DFT results

HISS run on B2 VRu (#221), -2% equibiaxial strain in (111) finished: density of states within about 0.2 eV of the Fermi level = 0.880 states/eV per atom, mean Fermi velocity = 5.113 10⁵ m/s, energy relative to the unstrained cell = -5.069 meV/atom, mean in-plane stress, positive in tension = -4.959 GPa
BEEF-vdW run on MoAl (Cm) finished: density of states within about 0.2 eV of the Fermi level = 0.710 states/eV per atom
DFT-HSE06 run on Cu3As (#182) finished: density of states within about 0.2 eV of the Fermi level = 0.308 states/eV per atom
DFT-PBEsol run on AlB2-type VB2 (#191), shear strain of +1.5% between the [0001] and [1-100] directions finished: density of states within about 0.2 eV of the Fermi level = 0.396 states/eV per atom, mean Fermi velocity = 5.006 10⁵ m/s, energy relative to the unstrained cell = 1.300 meV/atom, shear stress = 3.633 GPa
MVS run on Ca2PtAu (#38) finished: density of states within about 0.2 eV of the Fermi level = 0.352 states/eV per atom, mean Fermi velocity = 6.423 10⁵ m/s
MS1 run on LaNiCuGa (#160) finished: density of states within about 0.2 eV of the Fermi level = 0.667 states/eV per atom, mean Fermi velocity = 4.165 10⁵ m/s
PBEsol+SOC run on Zr2MoSi6 (#21) finished: density of states within about 0.2 eV of the Fermi level = 0.260 states/eV per atom
DFT-r2SCAN run on HfCu2Si2 (#139) finished: density of states within about 0.2 eV of the Fermi level = 0.229 states/eV per atom, Drude plasma energy (mean over directions) = 3.213 eV, Drude plasma energy (in the basal plane) = 3.414 eV, Drude plasma energy (along c) = 2.766 eV, resistivity times mean free path, ρλ (mean over directions) = 26.26 10⁻¹⁶ Ω m², resistivity times mean free path, ρλ (in the basal plane) = 23.25 10⁻¹⁶ Ω m²
DFT (LDA) run on ZrCuSn (#186) finished: density of states within about 0.2 eV of the Fermi level = 0.402 states/eV per atom
mBEEF run on FeTaF6 (#225) finished: density of states within about 0.2 eV of the Fermi level = 0.635 states/eV per atom, spin polarisation near the Fermi level = -100 %, largest spin moment on one atom = 3.576 μB
MS0 run on La4Pd2Zn2BC (I4/mmm) finished: density of states within about 0.2 eV of the Fermi level = 0.568 states/eV per atom
rVV10 run on PtNiSe4 (#10), lattice parameters set to PtNiS4 values finished: density of states within about 0.2 eV of the Fermi level = 0.491 states/eV per atom